Computed values

With DFT-PBE, we obtain for the (111) copper surface (16.8 Å slab) a mean distance to the nearest neighbour of 2.557 Å, a distance between the film's outermost nuclei of 14.62 Å and a shortest distance between two atoms of 2.553 Å.
With DFT-PBEsol, we obtain for the (11-20) surface of InGaNAs [P3m1] (3.8 Å film) a mean distance to the nearest neighbour of 2.030 Å, a distance between the film's outermost nuclei of 2.958 Å and a shortest distance between two atoms of 1.831 Å.
With DFT (LDA), we obtain for the (11-20) AsGaInSb surface [R3m, rhombohedral] (8.5 Å slab) a mean distance to the nearest neighbour of 2.538 Å, a distance between the film's outermost nuclei of 7.576 Å and a shortest distance between two atoms of 2.438 Å.
Calculations on the (111) cubic argentous oxide surface [Pn-3m, cubic] (5.4 Å slab) with DFT-PBEsol yield a mean distance to the nearest neighbour of 2.046 Å, a distance between the film's outermost nuclei of 4.168 Å and a shortest distance between two atoms of 2.018 Å.
With DFT-PBEsol, we obtain for the (11-20) GeSeSnTe surface [R3m, rhombohedral] (8.4 Å slab) a mean distance to the nearest neighbour of 2.679 Å, a distance between the film's outermost nuclei of 6.448 Å and a shortest distance between two atoms of 2.584 Å.
With PBE+D3(BJ), we obtain for a freestanding sheet of MoS2Se2W [Pm, monoclinic] (1-layer-thick film) a mean distance to the nearest neighbour of 2.445 Å, a height between the outermost atoms of 3.393 Å, a lattice constant a of 3.222 Å and a lattice constant b of 5.567 Å.
With DFT-PBEsol, we obtain for the (010) CNNb2 surface [Pmmn, orthorhombic] (6.6 Å slab) a mean distance to the nearest neighbour of 2.131 Å, a distance between the film's outermost nuclei of 4.612 Å and a shortest distance between two atoms of 2.025 Å.
Calculations on the (11-20) HfN2Zr surface [P-6m2, hexagonal] (9.5 Å slab) with DFT-PBE yield a mean distance to the nearest neighbour of 2.186 Å, a distance between the film's outermost nuclei of 7.925 Å and a shortest distance between two atoms of 2.072 Å.
With DFT-PBE, we obtain for a thin (111)-oriented layer of indium metal (≈9 Å thick, In → Sb substitution at the outermost In sites) a mean distance to the nearest neighbour of 3.070 Å, a height between the outermost atoms of 6.281 Å and a distance from a replaced site to the nearest atom of the rest of the film of 2.965 Å.
Calculations on the (11-20) MgMnMo2N4 surface [P-3m1, trigonal] (5.7 Å slab) with DFT-PBEsol yield a mean distance to the nearest neighbour of 2.002 Å, a distance between the film's outermost nuclei of 4.252 Å and a shortest distance between two atoms of 1.924 Å.
Calculations on the (111) bcc elemental iron surface [Im-3m, cubic] (4.9 Å slab) with DFT-PBE yield a mean distance to the nearest neighbour of 2.412 Å, a distance between the film's outermost nuclei of 3.870 Å and a shortest distance between two atoms of 2.385 Å.
With DFT-PBEsol, we obtain for the (100) rhodium monogermanide surface [Pnma, orthorhombic] (8.5 Å slab) a mean distance to the nearest neighbour of 2.446 Å, a distance between the film's outermost nuclei of 7.531 Å and a shortest distance between two atoms of 2.415 Å.
Calculations on the (110) tantalum(V) oxide surface [Cmmm, orthorhombic] (7.4 Å slab) with DFT-PBEsol yield a mean distance to the nearest neighbour of 1.888 Å, a distance between the film's outermost nuclei of 5.914 Å and a shortest distance between two atoms of 1.833 Å.
Calculations on the (110) chalcopyrite CuSe2Tl surface (8.3 Å slab) with DFT-PBEsol yield a mean distance to the nearest neighbour of 2.415 Å, a distance between the film's outermost nuclei of 6.546 Å and a shortest distance between two atoms of 2.299 Å.
With DFT-PBEsol, we obtain for the (001) surface of Ta [Im-3m] (8.2 Å film) a mean distance to the nearest neighbour of 2.749 Å, a distance between the film's outermost nuclei of 6.183 Å and a shortest distance between two atoms of 2.723 Å.
Calculations on the (010) Bi3SbSe2Te4 surface [Cm, monoclinic] (6.4 Å slab) with DFT-PBEsol yield a mean distance to the nearest neighbour of 2.766 Å, a distance between the film's outermost nuclei of 6.162 Å and a shortest distance between two atoms of 2.538 Å.
Calculations on the (11-20) surface of delafossite CuGaO2 [R-3m] (7.4 Å film) with DFT-r2SCAN yield a mean distance to the nearest neighbour of 1.859 Å, a distance between the film's outermost nuclei of 5.979 Å and a shortest distance between two atoms of 1.827 Å.
With PBE+D3(BJ), we obtain for a freestanding sheet of BrClO2V2 [Pmm2, orthorhombic] (1-layer-thick film) a mean distance to the nearest neighbour of 2.109 Å, a height between the outermost atoms of 5.332 Å, a lattice constant a of 3.369 Å and a lattice constant b of 3.741 Å.
With DFT-PBE, we obtain for the (010) AlGa2InP4 surface [Cm, monoclinic] (9.9 Å slab) a mean distance to the nearest neighbour of 2.382 Å, a distance between the film's outermost nuclei of 8.562 Å and a shortest distance between two atoms of 2.317 Å.
Calculations on the (111) surface of PtS2 [Pa-3] (10.1 Å film) with DFT-PBEsol yield a mean distance to the nearest neighbour of 2.368 Å, a distance between the film's outermost nuclei of 8.925 Å and a shortest distance between two atoms of 2.328 Å.
With DFT-PBEsol, we obtain for the (010) Al6NbTa surface [C2/m, monoclinic] (3.8 Å slab) a mean distance to the nearest neighbour of 2.651 Å, a distance between the film's outermost nuclei of 1.921 Å and a shortest distance between two atoms of 2.623 Å.
With DFT-PBE, we obtain for the (11-20) CuPt-ordered As2GaIn surface (6.3 Å slab) a mean distance to the nearest neighbour of 2.528 Å, a distance between the film's outermost nuclei of 4.878 Å and a shortest distance between two atoms of 2.463 Å.
With PBE+D3(BJ), we obtain for a freestanding sheet of claudetite (diarsenic trioxide) (2-layer slab) a mean distance to the nearest neighbour of 1.819 Å, a height between the outermost atoms of 10.48 Å and a mean spacing of the layers of 6.510 Å.
Calculations on a freestanding sheet of Bi2Sb4Te9 [C2/m, monoclinic] (1-layer-thick film) with PBE+D3(BJ) yield a mean distance to the nearest neighbour of 3.029 Å, a height between the outermost atoms of 7.585 Å, a lattice constant a of 4.270 Å and a lattice constant b of 22.24 Å.
Calculations on the (110) BaMg2N2 surface [P2/m, monoclinic] (5.4 Å slab) with DFT-PBE yield a mean distance to the nearest neighbour of 2.160 Å, a distance between the film's outermost nuclei of 3.252 Å and a shortest distance between two atoms of 2.010 Å.
With DFT (LDA), we obtain for the (001) surface of rock-salt PbS [Fm-3m] (14.6 Å film) a mean distance to the nearest neighbour of 2.797 Å, a distance between the film's outermost nuclei of 11.49 Å and a shortest distance between two atoms of 2.763 Å.
With DFT-PBE, we obtain for a freestanding sheet of ReSSe3V a mean distance to the nearest neighbour of 2.427 Å, a height between the outermost atoms of 3.321 Å, a lattice constant a of 3.239 Å, a lattice constant b of 5.628 Å, a mean distance from S to its 3 nearest neighbours of 2.367 Å and a mean distance from Se to its 3 nearest neighbours of 2.501 Å.
Calculations on the (100) beta-gallia surface [C2/m, monoclinic] (6.1 Å slab) with DFT-PBE yield a mean distance to the nearest neighbour of 1.888 Å, a distance between the film's outermost nuclei of 4.156 Å and a shortest distance between two atoms of 1.872 Å.
Calculations on a thin (110)-oriented layer of CuGa2 (≈10 Å thick, Ga → In substitution at the outermost Ga sites) with DFT-PBEsol yield a mean distance to the nearest neighbour of 2.492 Å, a height between the outermost atoms of 8.835 Å and a distance from a replaced site to the nearest atom of the rest of the film of 2.568 Å.
With DFT-PBEsol, we obtain for the (110) CrFeRh2 surface [Pmmm, orthorhombic] (4.2 Å slab) (remark: doubtful) a mean distance to the nearest neighbour of 2.475 Å, a distance between the film's outermost nuclei of 2.093 Å and a shortest distance between two atoms of 2.474 Å.
Calculations on the (10-10) Cu5W surface [P6_322, hexagonal] (7.8 Å slab) with DFT-PBE yield a mean distance to the nearest neighbour of 2.490 Å, a distance between the film's outermost nuclei of 6.686 Å and a shortest distance between two atoms of 2.462 Å.
With DFT-PBEsol, we obtain for a (001) film of Mg2Ag (about 10 Å thick, with Cd for the outermost Mg) a mean distance to the nearest neighbour of 2.831 Å, a height between the outermost atoms of 8.422 Å and a distance from a replaced site to the nearest atom of the rest of the film of 2.831 Å.